- TaMo2Si6 (C2/m), (100) surface plane, slab thickness = 5.9 Å: vdW-DF3-opt1 (remark: doubtful: it includes the strain energy of another functional's geometry) surface energy 2.6 J m⁻²
- MgCdZnTe3 (Imm2): PBEsol calculated direct gap E_g,dir 1.235 eV
- Cs2AuBr7 (I4/mmm), (100) surface, 15.9 Å film: HSE06 ionization potential 7.0 eV
- Tl5Cl3Br2 (C2/m): vdW-DF2 (remark: doubtful: it includes the strain energy of another functional's geometry) E_f -1.2 eV/atom
- WSnS4, nanosheet: PBEsol (remark: doubtful) mean density of states in a window of roughly ±0.4 eV centred on E_F 0.320 states/eV per atom
- HfRuNiSi2 (I-4m2), neutral Hf on the Ru site, 25 atoms per supercell: BEEF-vdW mean density of states in a window of roughly ±0.4 eV centred on E_F 0.496 states/eV per atom
- Au2AlGaS4 (I222): HSE06+D3 average volume per atom 22 Å³ per atom
- WSTe (R3m), sheet, 4 layers: HSE06+D3 calculated direct gap E_g,dir 2.021 eV
- CaZnPb (P63mc): r2SCAN+SOC mean density of states in a window of roughly ±0.2 eV centred on E_F 0.112 states/eV per atom
- half-Heusler ScNiBi (F-43m): PBEsol+DMFT max. long-lived d moment (PM state) 0.020 μB, max. instantaneous d moment 0.941 μB
- ZrTaW2C4 (P2_1/m): HSE06 mean density of states in a window of roughly ±0.4 eV centred on E_F 0.183 states/eV per atom
- BaSr2Ga2Al3 (P6_3/mmc): r²SCAN lattice constant a 5.797 Å, lattice parameter c 14.40 Å
- Ge3S2I2 (C2/m), nanosheet, 1-layer: HSE06 E_vac − E_CBM 4.0 eV
- iodine(I) chloride (Cm), S substituting for Cl (2-fold site), 1-in-16 replacement: rVV10 (remark: doubtful: it relaxed to a cell whose proportions differ from the given one's by over 8%) net magnetic moment of the simulation cell (spin only) 1 μB, maximum site-projected spin moment 0.368 μB
- Hf2Te3Se3 (Pm): optB86b-vdW (remark: doubtful: it includes the strain energy of another functional's geometry) HfTe3–HfSe3 mixing energy (P-1 endmembers as reference) 5.756 meV atom⁻¹
- Y2Co2Zn (P4/mbm): r²SCAN lattice constant a 6.765 Å, lattice parameter c 3.989 Å